Calculated properties

When W on Hf's site next to a vacancy of O in HfZrO4 in Pc (an ordered alloy, in its lowest form at each charge) is calculated with r2SCAN (remark: the spin is unsure; its two charges lie on unlike sites or axes; not checked against measurements), the ε(2+/3+) − Ev is 2.35 eV, the pressure dependence of the (+3/+2) level above EV, d(ET − EV)/dP is -22 meV/GPa and the pressure coefficient of EC − ε(+3/+2) is 35 meV/GPa.
We ran HSE06 on a palladium atom occupying a germanium lattice site (Pd_Ge) in rutile germania (remark: less sure for a partly filled d or f shell; the host's gap may be too narrow) and found that its ε(1-/0) − Ev is 2.90 eV and its Ec − ε(1-/0) is 0.88 eV.